PBE0@PBE predicts that the (110) surface of rock-salt PbTe (Fm$\bar{3}$m, no. 225) (11.6 Å film) has a calculated lowest direct band-gap energy E$_{dir}$ of 1.458 eV. Experiment gives bulk PbTe (rocksalt, Fm-3m) a smallest direct gap of 0.32 eV (300 K). PBEsol gives the (100) surface of In$_{2}$GaSb$_{3}$ (Imm2, no. 44) (4.5 Å film) an ionisation energy of 4.82 eV. AM05 gives the (111) surface of L12 ScPt$_{3}$ (9.2 Å film) a D(E) averaged from about 0.2 eV below to about 0.2 eV above E$_{F}$ of 0.965 states/eV per atom. PBE+U predicts that Bi$_{2}$FeAlO$_{6}$ (R3, no. 146) has a maximum spin magnetic moment on a single atom of 3.866 μB. PBEsol gives Zr-site Sn (SnZr) in HfZrCN (R3m, no. 160) (1 in 7) a D(E) averaged from about 0.4 eV below to about 0.4 eV above E$_{F}$ of 0.249 states/eV per atom. PBEsol predicts that Cu-site Au (AuCu) in CoCuAl$_{3}$ (P3m1, no. 156) (1 in 6) has a substitution energy E$_{sub}$ of -0.29 eV. rev-vdW-DF2 gives a neutral vacant Mo site (VMo) in WMoSe$_{2}$Te$_{2}$ (P3m1, no. 156) (24-atom cell) an average outward displacement of the defect's nearest neighbors of -0.071 Å and a maximum displacement of a host atom from its unrelaxed position of 0.133 Å. PBE+U predicts that the (001) surface of FeAsS (P21/c) (7.9 Å film) (remark: doubtful: it includes the strain energy of another functional's geometry) has a γ$_{surf}$ of 1.07 J/m².